First-principles data

1. ScCl2 (P63/mmc, hexagonal): r2SCAN+D4 (remark: the magnetic order is undecided) maximum local magnetic moment 0.51 μ_B, Js 0.00 T, FM stabilisation energy against the most favourable competing order -1 meV per magnetic atom
2. KXe34Cl(11-23) surface (P-6m2, hexagonal): r2SCAN+rVV10 (remark: perhaps lowered by a distortion) specific surface energy 0.09 J/m²
3. Ta5CN4(001) surface (Amm2, orthorhombic): r2SCAN specific surface energy 3.08 J/m²
4. Cs3TaO4 (Pnma, orthorhombic): r2SCAN bulk modulus B0 27 GPa
5. BaAg2SiSe4 (I222, orthorhombic): r2SCAN ε_elec from r2SCAN 6.61
6. BiPdTe (P63/mmc): r2SCAN+rVV10 enthalpy of formation -0.01 eV/atom
7. Y2Be2SiO7 (P21, monoclinic): r2SCAN density ρ 4.38 g/cm3; vs experiment: Y2Be2SiO7 (P-421m): density 4280 kg/m³, or 4.28 g/cm³
8. Ag8CuMg15Ga7SnS32 (P1, triclinic): r2SCANh calculated band gap including spin-orbit coupling 1.88 eV, density ρ 3.44 g/cm3, formation energy with respect to competing phases 20 meV atom⁻¹